DFT results

Task: estimate the DFT-PBEsol result for Ba3GeO (space group Pnma).
Answer: energy of formation -1.39 eV per atom

Task: estimate the r2SCAN+rVV10 result for the bismuth tin niobium sulfide BiSnNb2S4 (space group R-3m).
Answer: volume 21.3 Å³ per atom

Task: estimate the DFT (r2SCAN) result for the rubidium scandium hafnium selenide RbScHf2Se6 (space group P-31m).
Answer: shear modulus 14 GPa and Young's modulus 35 GPa

Task: estimate the DFT-PBEsol result for the (107) face of ThZrBi intermetallic (space group I4/mmm).
Answer: work function 3.38 eV

Task: estimate the HSE06 with spin-orbit coupling where it matters, at 300 K result for the aluminum selenide Al2Se3 (space group Cc) (carriers: holes).
Answer: density-of-states mass of the holes in HSE06 2.63 mₑ

Task: estimate the hybrid DFT (HSE06) result for TaAlSrBaO6 (space group F-43m).
Answer: calculated band gap 5.25 eV

Q: What does DFT (r2SCAN) give for the manganese palladium sulfide MnPd15S16 (space group I-4)?
A: The largest atomic moment is 4.07 μB, the magnetisation is 0.00 T and the lead of parallel spins over the best other order is -5 meV per magnetic atom.

Q: What does DFT (r2SCAN) give for the lithium copper aluminum sulfide LiCuAl2S4 (space group I-4)?
A: The density is 2.77 g/cm³, the energy above competing phases is 6 meV/atom and the cohesive energy is 4.28 eV/atom.

Task: estimate the r2SCAN+rVV10 result for Na2SeS (space group P-3m1).
Answer: volume 22.9 Å³ per atom

Task: estimate the r2SCAN+rVV10 result for the (110) surface of Ag2CdSiO4 (space group Pc).
Answer: surface energy 0.82 J/m²

Task: estimate the r2SCAN+rVV10 result for CsRbInAlSe4 (space group P4/nbm).
Answer: net moment 0.00 μB per atom

Q: What does DFT (r2SCAN) give for the (112) face of Rh3PdIn4 intermetallic (space group I4/mmm)?
A: The surface energy is 1.22 J/m².

Q: What does hybrid DFT (HSE06) give for π-SmBO3 (space group C2/c) (remark: 4f levels left out)?
A: The calculated band gap is 6.81 eV.

Q: What does DFT (r2SCAN) give for the rhodium gallium antimonide Rh3GaSb (space group Pnma)?
A: The net moment is 0.00 μB per atom.

Q: What does DFT (r2SCAN) give for Zn8Se7S (space group F-43m)?
A: The bulk modulus is 67 GPa.

Task: estimate the hybrid DFT (HSE06) result for GdCu11BO16P3 (space group Cm).
Answer: calculated band gap 2.11 eV